Relaxed structures from a DFT study of Au on Zn's site in MgZnSe2 (P-4m2)

They can include metastable forms and reference structures, such as a clean host or a free molecule. Learned potentials proposed many of the starting structures, and made any amorphous part.

A periodic cell (AuMg24Se48Zn23, charge +2, atomic moments summing to 2.1 μB), relaxed in r2SCAN+rVV10:
96
Lattice="0 8.1612 11.6317 8.1612 -12.2419 0 8.1612 12.2419 0" pbc="T T T"
Se 8.04 -10.207 1.521
Se 8.152 -6.109 1.522
Se 4.085 -2.043 1.527
Se 8.158 -2.039 1.522
Se 12.24 -2.036 1.522
Se 8.185 2.039 1.51
Se 12.216 2.044 1.513
Se 4.192 2.06 1.524
Se 4.095 6.136 1.519
Se 8.164 6.12 1.525
Se 12.24 6.127 1.526
Se 8.144 10.193 1.516
Zn 10.208 -6.031 2.841
Zn 10.189 10.118 2.843
Zn 6.109 -6.109 2.902
Zn 6.13 -2.053 2.907
Zn 10.199 -2.023 2.888
Au 2.034 2.038 2.874
Zn 10.197 2.04 2.919
Zn 6.135 6.134 2.907
Zn 10.2 6.109 2.894
Zn 6.108 10.191 2.904
Zn 6.222 2.043 2.958
Zn 14.177 2.037 2.959
Se 6.121 -4.081 4.292
Se 10.201 -4.059 4.289
Se 6.124 -0.006 4.287
Se 10.198 0.001 4.291
Se 14.266 -0.01 4.29
Se 6.134 4.092 4.292
Se 10.202 4.083 4.296
Se 14.272 4.089 4.289
Se 2.049 4.18 4.285
Se 10.199 8.146 4.294
Se 6.12 8.163 4.287
Se 10.174 12.143 4.288
Mg 8.157 -4.081 5.814
Mg 4.099 0.012 5.817
Mg 8.165 -0.003 5.825
Mg 12.226 -0.002 5.825
Mg 4.117 4.079 5.832
Mg 8.169 4.088 5.834
Mg 12.233 4.084 5.831
Mg 16.29 4.073 5.827
Mg 4.086 8.166 5.809
Mg 8.15 8.162 5.812
Mg 12.246 8.158 5.813
Mg 8.111 12.245 5.838
Se 8.174 -6.121 7.343
Se 8.164 -2.043 7.343
Se 4.066 2.038 7.343
Se 8.163 2.038 7.348
Se 12.24 2.037 7.35
Se 4.069 6.131 7.341
Se 4.079 10.199 7.344
Se 8.164 10.196 7.344
Se 12.232 10.208 7.333
Se 8.169 14.281 7.345
Se 8.163 6.135 7.352
Se 12.241 6.128 7.353
Zn 6.123 -2.036 8.704
Zn 10.203 -2.042 8.711
Zn 6.122 2.042 8.714
Zn 10.201 2.042 8.724
Zn 2.042 6.118 8.732
Zn 6.116 6.119 8.711
Zn 10.202 6.12 8.729
Zn 14.285 6.112 8.715
Zn 6.116 10.204 8.712
Zn 10.199 10.203 8.72
Zn 6.118 14.286 8.72
Zn 10.197 14.285 8.738
Se 6.115 -0.005 10.096
Se 10.204 -0.011 10.105
Se 2.039 4.083 10.106
Se 6.111 4.083 10.087
Se 10.2 4.081 10.103
Se 14.286 4.08 10.095
Se 2.042 8.171 10.108
Se 6.112 8.167 10.098
Se 10.202 8.168 10.101
Se 14.279 8.17 10.088
Se 6.13 12.238 10.095
Se 10.201 12.24 10.099
Mg 8.166 0.035 11.61
Mg 4.08 4.076 11.619
Mg 8.15 4.093 11.61
Mg 12.245 4.097 11.614
Mg 4.074 8.139 11.621
Mg 8.158 8.153 11.619
Mg 12.239 8.156 11.624
Mg 8.163 12.25 11.626
Mg 4.085 12.286 11.605
Mg 12.236 12.254 11.626
Mg 8.157 16.308 11.618
Mg 8.161 20.368 11.605

A periodic cell (AuMg24Se48Zn23, charge +1, atomic moments summing to 1.4 μB), relaxed in r2SCAN+rVV10:
96
Lattice="0 8.1612 11.6317 8.1612 -12.2419 0 8.1612 12.2419 0" pbc="T T T"
Mg 8.154 -8.161 0.004
Mg 4.095 -0.014 0.001
Se 8.153 -6.123 1.52
Se 4.089 -2.039 1.534
Se 8.159 -2.044 1.518
Se 12.242 -2.038 1.517
Se 8.231 2.04 1.501
Se 12.21 2.041 1.51
Se 4.302 2.051 1.534
Se 4.097 6.13 1.513
Se 8.169 6.12 1.516
Se 12.242 6.127 1.522
Se 8.147 10.191 1.524
Se 7.972 -10.221 1.553
Au 2.063 2.032 2.659
Zn 10.206 -6.071 2.849
Zn 6.111 -6.114 2.903
Zn 6.137 -2.044 2.917
Zn 10.2 -2.034 2.887
Zn 10.218 2.036 2.928
Zn 6.139 6.13 2.896
Zn 10.204 6.111 2.896
Zn 6.107 10.192 2.907
Zn 10.195 10.152 2.868
Zn 6.297 2.048 2.962
Zn 14.142 2.031 2.983
Se 6.125 -4.082 4.289
Se 10.205 -4.079 4.28
Se 2.025 -0.043 4.269
Se 6.147 -0.003 4.294
Se 10.197 -0.012 4.292
Se 14.246 -0.02 4.308
Se 2.052 4.121 4.255
Se 6.156 4.097 4.293
Se 10.205 4.082 4.294
Se 14.259 4.092 4.297
Se 6.12 8.158 4.285
Se 10.2 8.154 4.291
Mg 8.162 -4.085 5.81
Mg 4.101 0.026 5.792
Mg 8.174 -0.009 5.837
Mg 12.212 -0.018 5.842
Mg 4.115 4.068 5.799
Mg 8.182 4.082 5.841
Mg 12.228 4.079 5.837
Mg 16.304 4.066 5.794
Mg 4.083 8.157 5.81
Mg 8.153 8.16 5.814
Mg 12.248 8.162 5.811
Mg 8.123 12.251 5.814
Se 8.18 -6.13 7.326
Se 8.172 -2.054 7.346
Se 4.085 2.044 7.331
Se 4.069 6.114 7.329
Se 8.165 6.127 7.346
Se 12.242 6.127 7.342
Se 8.166 10.205 7.33
Se 12.241 10.218 7.314
Se 8.169 14.287 7.326
Se 8.17 2.031 7.355
Se 12.232 2.03 7.352
Se 4.072 10.183 7.354
Zn 10.201 -2.053 8.737
Zn 6.122 -2.032 8.703
Zn 6.126 2.039 8.722
Zn 10.2 2.03 8.746
Zn 2.043 6.119 8.728
Zn 6.117 6.112 8.708
Zn 10.203 6.123 8.725
Zn 14.291 6.115 8.7
Zn 6.121 10.198 8.715
Zn 10.208 10.211 8.706
Zn 6.123 14.286 8.705
Zn 10.208 14.292 8.709
Se 6.12 -0.008 10.101
Se 10.206 -0.025 10.134
Se 2.043 4.082 10.1
Se 6.111 4.079 10.096
Se 10.2 4.08 10.107
Se 14.29 4.081 10.086
Se 2.043 8.159 10.131
Se 6.121 8.157 10.094
Se 10.208 8.17 10.088
Se 14.284 8.164 10.081
Se 6.141 12.243 10.087
Se 10.213 12.251 10.081
Mg 4.079 4.085 11.627
Mg 8.151 4.084 11.616
Mg 12.25 4.095 11.61
Mg 8.17 8.152 11.616
Mg 12.242 8.159 11.617
Mg 8.181 12.249 11.614
Mg 4.11 12.266 11.613
Mg 12.238 12.252 11.625
Mg 8.161 16.314 11.614
Mg 8.147 20.376 11.623

A periodic cell (AuMg12Se24Zn11, charge -1), relaxed in r2SCAN+rVV10:
48
Lattice="-4.0806 -8.1612 -5.8158 4.0806 -8.1612 5.8158 -8.1612 4.0806 5.8158" pbc="T T T"
Zn -2.027 -10.219 -2.884
Zn -6.158 -6.124 -2.941
Se -2.048 -12.266 -1.533
Se -6.123 -8.156 -1.524
Se -6.132 -4.093 -1.542
Se -2.045 -3.971 -1.454
Se -2.037 -8.299 -1.437
Mg -4.076 -12.242 0.003
Mg -0.014 -12.245 0.006
Mg -8.158 -8.156 0
Mg -4.077 -8.165 0.001
Mg -8.153 -4.073 0.009
Mg -4.086 -4.059 -0.013
Mg -0.012 -4.061 -0.009
Se -0.14 -14.278 1.455
Se -4.099 -10.208 1.542
Se 0.002 -10.204 1.531
Se -8.151 -6.125 1.529
Se -4.082 -6.109 1.52
Se 0.01 -6.113 1.509
Se -8.019 -2.037 1.452
Se -4.036 -2.025 1.533
Se 0.035 -2.034 1.53
Zn -6.124 -10.209 2.933
Zn -2.038 -10.207 2.905
Zn 2.021 -10.2 2.938
Zn -6.115 -6.118 2.913
Zn -2.029 -6.11 2.884
Au -10.201 -2.074 2.893
Zn -6.086 -2.035 2.883
Zn -1.998 -2.026 2.898
Se -6.135 -12.245 4.311
Se -6.121 -8.158 4.299
Se -2.038 -8.144 4.265
Se 2.026 -8.141 4.277
Se -6.106 -4.074 4.292
Se -2.03 -4.074 4.283
Se -6.117 -0.002 4.297
Mg -4.067 -8.165 5.82
Mg -0.007 -8.158 5.81
Mg 4.053 -8.15 5.826
Mg -8.159 -4.09 5.813
Mg -4.07 -4.082 5.814
Se -4.107 -6.114 7.34
Se -0.066 -6.121 7.342
Se -4.073 -2.04 7.34
Zn -2.085 -6.12 8.738
Zn -6.121 -2.041 8.719

A periodic cell (AuMg12Se24Zn11, charge +2, net moment 3 μB), relaxed in HSE06:
48
Lattice="-4.0806 -8.1612 -5.8158 4.0806 -8.1612 5.8158 -8.1612 4.0806 5.8158" pbc="T T T"
Zn -6.234 -6.115 -2.812
Se -2.066 -8.251 -1.554
Se -2.047 -3.99 -1.559
Se -2.05 -12.258 -1.51
Se -6.142 -8.181 -1.53
Se -6.13 -4.051 -1.513
Mg -8.157 -8.174 0.026
Mg -4.153 -8.151 0.033
Mg -8.169 -4.126 -0.001
Mg -4.133 -4.113 0.03
Se -0.114 -14.271 1.532
Se -4.073 -10.197 1.511
Se -0.028 -10.188 1.508
Se -8.137 -6.13 1.532
Se -4.07 -6.129 1.529
Se -0.019 -6.13 1.525
Se -0.032 -2.055 1.504
Se -8.057 -2.029 1.548
Se -4.071 -2.048 1.5
Zn -10.204 -6.229 2.807
Zn -6.113 -10.194 2.895
Zn -2.061 -10.18 2.908
Zn -6.1 -6.138 2.92
Zn -2.047 -6.126 2.928
Zn -2.047 -2.065 2.925
Au -10.208 -2.045 2.866
Zn -6.001 -2.045 3.009
Se -6.103 -12.217 4.303
Se -6.106 -8.174 4.3
Se -2.04 -8.169 4.305
Se 2.038 -8.147 4.307
Se -6.109 -4.102 4.301
Se -2.048 -4.088 4.291
Se -6.102 0.018 4.298
Mg -0.014 -8.154 5.819
Mg -8.14 -8.106 5.775
Mg -4.079 -8.096 5.795
Mg -8.123 -4.06 5.819
Mg -4.065 -4.065 5.82
Mg -0.025 -4.065 5.815
Mg -8.115 -0.032 5.826
Mg -8.137 4.038 5.785
Se -4.05 -6.101 7.346
Se -0.004 -6.11 7.33
Se -4.075 -2.043 7.349
Zn -6.119 -6.011 8.619
Zn -6.12 -2.041 8.682
Zn -2.026 -6.098 8.75

A periodic cell (AuMg12Se24Zn11, charge +1, net moment 2 μB), relaxed in HSE06 with forces of up to 0.10 eV/Å left:
48
Lattice="-4.0806 -8.1612 -5.8158 4.0806 -8.1612 5.8158 -8.1612 4.0806 5.8158" pbc="T T T"
Zn -6.131 -6.127 -2.909
Au -2.187 -6.033 -2.915
Se -2.052 -12.206 -1.534
Se -6.112 -8.151 -1.527
Se -1.987 -8.157 -1.47
Se -6.095 -4.085 -1.528
Se -1.946 -4.025 -1.395
Mg -8.177 -4.133 -0.057
Mg -4.116 -8.135 0.029
Mg -4.097 -4.09 0.04
Se -0.081 -14.331 1.36
Se -4.062 -10.195 1.505
Se 0.003 -10.237 1.53
Se -8.163 -6.116 1.51
Se -4.078 -6.117 1.545
Se -8.166 -2.062 1.522
Se -4.115 -2.038 1.531
Se 0.002 -6.121 1.579
Se -0.018 -1.997 1.554
Zn -6.117 -10.202 2.871
Zn -2.043 -10.2 2.908
Zn -10.198 -6.111 2.861
Zn -6.128 -6.116 2.903
Zn -2.05 -6.123 2.946
Zn -2.069 -2.042 2.93
Zn -6.107 -2.04 2.982
Se -6.112 -12.25 4.242
Se -6.123 -8.166 4.258
Se -2.049 -8.181 4.313
Se 2.01 -8.187 4.27
Se -6.127 -4.091 4.307
Se -2.05 -4.077 4.306
Se -6.121 0.014 4.3
Mg -0.003 -8.165 5.82
Mg -8.155 -8.129 5.753
Mg -4.114 -8.13 5.783
Mg -4.082 -4.082 5.822
Mg -0.006 -4.073 5.809
Mg -4.073 -0.003 5.809
Mg -8.093 -4.069 5.897
Mg -8.062 0.01 5.927
Se -4.073 -6.135 7.33
Se 0.017 -6.118 7.314
Se -4.087 -2.037 7.33
Zn -6.106 -6.127 8.689
Zn -2.019 -6.133 8.693
Zn -6.101 -2.036 8.732
Mg -4.083 -4.16 11.531

A periodic cell (AuMg12Se24Zn11, net moment 1 μB), relaxed in HSE06:
48
Lattice="-4.0806 -8.1612 -5.8158 4.0806 -8.1612 5.8158 -8.1612 4.0806 5.8158" pbc="T T T"
Mg -4.099 -8.145 -5.783
Zn -6.292 -6.111 -2.824
Se -2.052 -8.191 -1.621
Se -2.067 -4.017 -1.623
Se -2.044 -12.266 -1.512
Se -6.138 -8.178 -1.509
Se -6.166 -4.047 -1.499
Mg -4.053 -8.151 -0.053
Mg -4.069 -4.091 -0.057
Mg -4.083 -12.232 0.006
Mg -0.008 -12.215 0.018
Mg -8.149 -8.159 0.037
Mg -8.174 -4.069 0.062
Se -0.25 -14.254 1.528
Se -4.096 -10.178 1.507
Se -0.029 -10.149 1.491
Se -8.132 -6.126 1.543
Se -4.063 -6.119 1.489
Se -0.006 -6.112 1.471
Se -3.993 -2.051 1.484
Se 0.034 -2.064 1.482
Se -7.909 -2.011 1.531
Au -10.199 -2.02 2.512
Zn -6.116 -10.186 2.927
Zn -2.058 -10.183 2.893
Zn 2.001 -10.118 2.896
Zn -10.191 -6.172 2.908
Zn -6.083 -6.124 2.91
Zn -2.027 -6.112 2.885
Zn 2.022 -6.111 2.885
Zn -1.978 -2.04 2.89
Zn -5.93 -2.036 2.979
Se -6.127 -12.211 4.344
Se -6.112 -8.154 4.329
Se -2.051 -8.145 4.288
Se 2.03 -8.114 4.308
Se -6.079 -4.089 4.313
Se -2.023 -4.077 4.282
Se -6.096 0.015 4.326
Mg -8.193 -4.056 5.737
Mg -8.208 -0.003 5.743
Mg -4.069 -8.127 5.846
Mg -0.015 -8.15 5.815
Mg -4.042 -4.068 5.827
Se -0.089 -6.111 7.341
Se -4.102 -6.086 7.355
Se -4.074 -2.039 7.355
Zn -2.09 -6.097 8.766

A periodic cell (AuMg12Se24Zn11, charge -1), relaxed in HSE06:
48
Lattice="-4.0806 -8.1612 -5.8158 4.0806 -8.1612 5.8158 -8.1612 4.0806 5.8158" pbc="T T T"
Zn -6.195 -6.125 -2.889
Zn -2.028 -10.145 -2.842
Se -2.044 -12.231 -1.535
Se -6.119 -8.161 -1.494
Se -2.033 -8.132 -1.532
Se -6.133 -4.084 -1.522
Se -2.046 -4.037 -1.516
Mg -4.063 -12.244 0.007
Mg -0.009 -12.23 0.004
Mg -4.023 -8.161 -0.026
Mg -0.041 -8.163 -0.032
Mg -8.155 -8.148 0.027
Mg -8.166 -4.077 0.015
Mg -4.056 -4.062 -0.029
Mg -0.044 -4.054 -0.021
Se -0.229 -14.279 1.416
Se -7.916 -2.031 1.428
Se -4.099 -10.198 1.525
Se -0.008 -10.187 1.515
Se -8.153 -6.113 1.54
Se -4.075 -6.109 1.505
Se 0.009 -6.108 1.488
Se -4.019 -2.033 1.531
Se 0.046 -2.032 1.524
Au -10.196 -1.928 2.444
Zn -6.124 -10.199 2.927
Zn -2.046 -10.204 2.902
Zn -6.101 -6.104 2.902
Zn -2.022 -6.107 2.879
Zn 2.025 -6.1 2.904
Zn -6.031 -2.029 2.948
Zn -1.981 -2.022 2.904
Zn 1.998 -10.2 2.955
Se -6.137 -12.239 4.314
Se -6.122 -8.149 4.299
Se -2.046 -8.139 4.27
Se 2.012 -8.13 4.281
Se -6.102 -4.079 4.32
Se -2.023 -4.075 4.295
Se -6.117 0.013 4.33
Mg -0.016 -8.162 5.815
Mg 4.048 -8.164 5.814
Mg -4.081 -8.149 5.825
Mg -4.06 -4.082 5.825
Se -4.121 -6.109 7.349
Se -0.074 -6.123 7.344
Se -4.08 -2.039 7.343
Zn -2.096 -6.121 8.739

A periodic cell (AuMg12Se24Zn11, charge +3), relaxed in HSE06:
48
Lattice="-4.0806 -8.1612 -5.8158 4.0806 -8.1612 5.8158 -8.1612 4.0806 5.8158" pbc="T T T"
Zn -6.086 -6.117 -2.892
Se -6.061 -4.071 -1.571
Se -2.046 -12.197 -1.547
Se -6.158 -8.141 -1.548
Se -2.114 -8.126 -1.436
Se -2.008 -4.08 -1.44
Mg -8.14 -4.133 -0.109
Mg -8.189 -8.138 0.014
Mg -4.224 -8.123 0.102
Mg 0.029 -8.126 0.081
Mg -4.144 -4.092 0.079
Se 0.026 -14.305 1.412
Se -8.171 -2.029 1.429
Se -4.053 -10.201 1.507
Se 0.014 -10.232 1.527
Se -8.185 -6.075 1.523
Se -4.153 -2.024 1.537
Se -4.094 -6.099 1.567
Se -0.014 -6.105 1.578
Se -0.063 -1.993 1.554
Zn -10.223 -6.074 2.847
Zn -6.113 -10.188 2.856
Zn -2.041 -10.176 2.895
Zn -6.144 -6.097 2.911
Zn -2.06 -6.106 2.945
Au -10.196 -2.023 2.897
Zn -6.152 -2.031 2.985
Zn -2.105 -2.046 2.953
Se -6.078 -12.231 4.218
Se -6.1 -8.158 4.234
Se -2.001 -8.165 4.277
Se 2.047 -8.19 4.266
Se -6.18 -4.075 4.299
Se -2.078 -4.07 4.303
Se -6.139 0.037 4.266
Mg -8.115 -8.091 5.709
Mg -4.067 -8.082 5.706
Mg 0.009 -8.165 5.809
Mg -4.112 -4.061 5.811
Mg -0.019 -4.044 5.787
Mg -8.067 0.003 5.916
Se -4.036 -6.129 7.325
Se 0.081 -6.102 7.29
Se -4.084 -2.024 7.327
Zn -6.078 -6.135 8.646
Zn -1.971 -6.109 8.684
Zn -6.102 -2.031 8.683
Mg -4.021 -4.174 11.51

A periodic cell (AuMg12Se24Zn11, charge +3), relaxed in HSE06:
48
Lattice="-4.0806 -8.1612 -5.8158 4.0806 -8.1612 5.8158 -8.1612 4.0806 5.8158" pbc="T T T"
Zn -6.158 -6.116 -2.854
Au -2.067 -6.09 -2.925
Se -6.067 -4.063 -1.552
Se -2.04 -12.216 -1.531
Se -6.159 -8.153 -1.542
Se -2.104 -8.165 -1.511
Se -1.984 -4.023 -1.5
Mg -8.15 -4.123 -0.093
Mg -4.094 -12.206 -0.028
Mg -8.187 -8.14 0.013
Mg -4.215 -8.114 0.082
Mg 0.026 -8.123 0.072
Mg -4.122 -4.095 0.062
Se -0.027 -14.322 1.461
Se -4.044 -10.19 1.496
Se 0.008 -10.22 1.519
Se -8.178 -6.077 1.512
Se -8.143 -2.018 1.502
Se -4.131 -2.032 1.527
Se -0.062 -2.012 1.547
Se -4.085 -6.098 1.561
Se -0.017 -6.118 1.589
Zn -6.111 -10.185 2.839
Zn -10.222 -6.152 2.811
Zn -2.04 -10.175 2.897
Zn -6.143 -6.099 2.901
Zn -2.104 -2.054 2.95
Zn -2.064 -6.111 2.96
Zn -6.081 -2.028 3.017
Se -6.074 -12.225 4.215
Se -6.115 -8.161 4.234
Se -2.019 -8.178 4.3
Se 2.055 -8.178 4.283
Se -6.177 -4.08 4.301
Se -2.071 -4.071 4.307
Se -6.138 0.045 4.27
Mg -8.118 -8.095 5.728
Mg -4.096 -8.068 5.719
Mg 0.012 -8.169 5.809
Mg -4.107 -4.051 5.807
Mg -8.063 -0.012 5.917
Se -4.034 -6.112 7.314
Se 0.065 -6.105 7.284
Se -4.091 -2.021 7.326
Zn -6.077 -6.062 8.611
Zn -1.974 -6.103 8.676
Zn -6.099 -2.034 8.697
Mg -4.015 -4.188 11.512

A periodic cell (AuMg12Se24Zn11, charge +2, net moment 3 μB), relaxed in DD-RSH-CAM:
48
Lattice="-4.0806 -8.1612 -5.8158 4.0806 -8.1612 5.8158 -8.1612 4.0806 5.8158" pbc="T T T"
Zn -6.231 -6.115 -2.801
Se -2.05 -12.255 -1.491
Se -6.142 -8.183 -1.512
Se -2.065 -8.249 -1.532
Se -6.132 -4.046 -1.493
Se -2.049 -3.993 -1.538
Mg -8.156 -8.175 0.025
Mg -4.161 -8.148 0.035
Mg -8.173 -4.136 -0.005
Mg -4.14 -4.116 0.035
Se -0.103 -14.27 1.51
Se -4.071 -10.196 1.491
Se -0.034 -10.185 1.489
Se -8.134 -6.132 1.515
Se -4.068 -6.13 1.516
Se -0.022 -6.13 1.512
Se -0.038 -2.058 1.485
Se -8.067 -2.029 1.522
Se -4.079 -2.049 1.482
Zn -10.205 -6.231 2.799
Zn -6.113 -10.193 2.889
Zn -2.063 -10.179 2.908
Zn -6.099 -6.138 2.92
Zn -2.047 -6.127 2.933
Zn -2.052 -2.065 2.925
Au -10.208 -2.045 2.876
Zn -6.005 -2.045 3.015
Se -6.102 -12.214 4.315
Se -6.105 -8.177 4.312
Se -2.041 -8.172 4.324
Se 2.037 -8.15 4.327
Se -6.106 -4.104 4.317
Se -2.047 -4.088 4.307
Se -6.101 0.021 4.315
Mg -0.015 -8.153 5.821
Mg -8.137 -8.097 5.77
Mg -4.083 -8.085 5.791
Mg -8.114 -4.056 5.821
Mg -4.063 -4.065 5.821
Mg -0.028 -4.066 5.815
Mg -8.107 -0.036 5.828
Mg -8.133 4.029 5.781
Se -4.045 -6.099 7.331
Se 0.007 -6.109 7.314
Se -4.077 -2.043 7.332
Zn -6.119 -6.009 8.61
Zn -2.021 -6.097 8.748
Zn -6.12 -2.041 8.684

A periodic cell (AuMg12Se24Zn11, charge +1, net moment 2 μB), relaxed in DD-RSH-CAM:
48
Lattice="-4.0806 -8.1612 -5.8158 4.0806 -8.1612 5.8158 -8.1612 4.0806 5.8158" pbc="T T T"
Zn -6.136 -6.125 -2.913
Au -2.207 -6.029 -2.923
Se -2.052 -12.201 -1.521
Se -6.111 -8.151 -1.517
Se -1.983 -8.146 -1.461
Se -6.1 -4.082 -1.51
Se -1.938 -4.038 -1.39
Mg -8.18 -4.131 -0.051
Mg -8.147 -8.164 -0.005
Mg -4.117 -8.132 0.024
Mg -4.093 -4.094 0.033
Se -0.09 -14.334 1.347
Se -4.061 -10.191 1.486
Se -0.002 -10.237 1.513
Se -8.16 -6.117 1.496
Se -4.076 -6.117 1.528
Se -8.165 -2.057 1.526
Se -4.113 -2.042 1.512
Se -0.019 -1.999 1.536
Se 0.002 -6.122 1.569
Zn -6.115 -10.202 2.869
Zn -2.046 -10.199 2.909
Zn -10.198 -6.11 2.855
Zn -6.125 -6.117 2.903
Zn -2.051 -6.125 2.949
Zn -2.07 -2.044 2.928
Zn -6.096 -2.041 2.991
Se -6.112 -12.249 4.258
Se -6.124 -8.167 4.274
Se -2.054 -8.184 4.332
Se 2.005 -8.192 4.283
Se -6.12 -4.095 4.324
Se -2.049 -4.077 4.319
Se -6.112 0.016 4.318
Mg -0.006 -8.165 5.821
Mg -8.158 -8.135 5.756
Mg -4.118 -8.129 5.787
Mg -4.077 -4.081 5.825
Mg -0.006 -4.072 5.808
Mg -8.087 -4.066 5.898
Mg -8.056 0.007 5.927
Se -4.072 -6.134 7.317
Se 0.012 -6.116 7.297
Se -4.087 -2.036 7.316
Zn -6.108 -6.13 8.685
Zn -2.019 -6.132 8.694
Zn -6.1 -2.035 8.738
Mg -4.089 -4.157 11.53

A periodic cell (AuMg12Se24Zn11, net moment 1 μB), relaxed in DD-RSH-CAM with forces of up to 0.11 eV/Å left:
48
Lattice="-4.0806 -8.1612 -5.8158 4.0806 -8.1612 5.8158 -8.1612 4.0806 5.8158" pbc="T T T"
Mg -4.111 -8.147 -5.787
Zn -6.285 -6.112 -2.823
Se -2.048 -8.189 -1.61
Se -2.062 -4.026 -1.618
Se -2.049 -12.261 -1.504
Se -6.136 -8.179 -1.498
Se -6.159 -4.048 -1.493
Mg -4.052 -8.148 -0.055
Mg -4.069 -4.095 -0.059
Mg -4.083 -12.232 0.007
Mg -0.017 -12.213 0.016
Mg -8.148 -8.161 0.036
Mg -8.162 -4.068 0.061
Se -0.23 -14.254 1.527
Se -4.095 -10.175 1.49
Se -0.036 -10.149 1.476
Se -8.127 -6.125 1.53
Se -4.064 -6.12 1.474
Se -0.009 -6.115 1.458
Se -4 -2.053 1.468
Se 0.025 -2.066 1.464
Se -7.933 -2.007 1.537
Au -10.204 -2.016 2.534
Zn -6.113 -10.185 2.929
Zn -2.061 -10.181 2.895
Zn 1.997 -10.121 2.886
Zn -10.194 -6.169 2.898
Zn -6.078 -6.127 2.914
Zn -2.028 -6.111 2.883
Zn 2.02 -6.112 2.883
Zn -1.983 -2.042 2.889
Zn -5.937 -2.036 2.978
Se -2.045 -8.141 4.298
Se 2.02 -8.119 4.316
Se -6.078 -4.09 4.322
Se -2.024 -4.077 4.295
Se -6.093 0.017 4.332
Se -6.126 -12.204 4.369
Se -6.111 -8.159 4.353
Mg -8.188 -4.055 5.735
Mg -8.2 -0.011 5.74
Mg -4.058 -8.126 5.845
Mg -0.018 -8.146 5.82
Mg -4.044 -4.07 5.827
Se -4.097 -6.089 7.344
Se -0.086 -6.108 7.332
Se -4.071 -2.04 7.343
Zn -2.087 -6.09 8.771

A periodic cell (AuMg12Se24Zn11, charge -1), relaxed in DD-RSH-CAM with forces of up to 0.10 eV/Å left:
48
Lattice="-4.0806 -8.1612 -5.8158 4.0806 -8.1612 5.8158 -8.1612 4.0806 5.8158" pbc="T T T"
Zn -6.188 -6.127 -2.893
Zn -2.028 -10.14 -2.847
Se -2.049 -12.227 -1.525
Se -6.12 -8.162 -1.479
Se -2.033 -8.13 -1.514
Se -6.129 -4.086 -1.511
Se -2.046 -4.038 -1.497
Mg -4.063 -12.244 0.008
Mg -0.016 -12.229 0.001
Mg -4.024 -8.158 -0.026
Mg -0.039 -8.161 -0.032
Mg -8.155 -8.149 0.026
Mg -8.16 -4.077 0.013
Mg -4.057 -4.064 -0.028
Mg -0.043 -4.057 -0.022
Se -0.219 -14.279 1.4
Se -7.928 -2.029 1.413
Se -4.099 -10.197 1.51
Se -0.009 -10.187 1.499
Se -8.152 -6.113 1.524
Se -4.077 -6.109 1.492
Se 0.01 -6.108 1.475
Se -4.021 -2.034 1.518
Se 0.045 -2.033 1.507
Au -10.197 -1.931 2.47
Zn -6.124 -10.198 2.928
Zn -2.046 -10.204 2.902
Zn -6.102 -6.105 2.905
Zn -2.023 -6.105 2.878
Zn 2.025 -6.1 2.904
Zn -6.039 -2.029 2.944
Zn -1.982 -2.023 2.903
Zn 1.998 -10.205 2.952
Se -6.136 -12.238 4.331
Se -6.122 -8.149 4.317
Se -2.041 -8.137 4.281
Se 2.009 -8.134 4.292
Se -6.102 -4.078 4.333
Se -2.023 -4.074 4.31
Se -6.115 0.012 4.343
Mg -0.015 -8.163 5.817
Mg 4.044 -8.164 5.813
Mg -4.074 -8.148 5.82
Mg -4.061 -4.082 5.825
Se -4.12 -6.11 7.333
Se -0.073 -6.123 7.332
Se -4.079 -2.04 7.329
Zn -2.096 -6.121 8.74

A periodic cell (AuMg12Se24Zn11, charge +3), relaxed in DD-RSH-CAM:
48
Lattice="-4.0806 -8.1612 -5.8158 4.0806 -8.1612 5.8158 -8.1612 4.0806 5.8158" pbc="T T T"
Zn -6.078 -6.115 -2.876
Au -2.046 -6.09 -2.916
Se -6.05 -4.065 -1.556
Se -2.041 -12.186 -1.526
Se -6.152 -8.143 -1.536
Se -2.101 -8.089 -1.416
Se -2.001 -4.112 -1.405
Mg -8.144 -4.155 -0.13
Mg -4.095 -12.202 -0.033
Mg -4.234 -8.115 0.107
Mg 0.045 -8.128 0.105
Mg -4.155 -4.091 0.096
Se 0.07 -14.309 1.375
Se -8.22 -2.035 1.393
Se -4.049 -10.196 1.484
Se 0.014 -10.239 1.52
Se -8.191 -6.076 1.5
Se -4.18 -2.02 1.522
Se -0.077 -1.991 1.541
Se -4.094 -6.098 1.563
Se -0.007 -6.112 1.588
Zn -6.114 -10.188 2.841
Zn -10.228 -6.079 2.827
Zn -2.044 -10.169 2.894
Zn -6.152 -6.091 2.906
Zn -2.06 -6.107 2.958
Zn -2.124 -2.052 2.953
Zn -6.165 -2.031 3.003
Se -6.077 -12.238 4.211
Se -6.105 -8.154 4.234
Se -2.001 -8.169 4.304
Se 2.042 -8.206 4.296
Se -6.189 -4.074 4.318
Se -2.075 -4.07 4.324
Se -6.15 0.041 4.279
Mg -8.111 -8.071 5.696
Mg -4.082 -8.062 5.697
Mg 0.009 -8.162 5.818
Mg -4.115 -4.061 5.811
Mg -4.11 0.02 5.822
Mg -8.046 -0.006 5.943
Se -4.029 -6.129 7.31
Se 0.115 -6.096 7.266
Se -4.089 -2.023 7.308
Zn -6.073 -6.132 8.63
Zn -1.954 -6.115 8.666
Zn -6.092 -2.035 8.699
Mg -4.014 -4.199 11.491
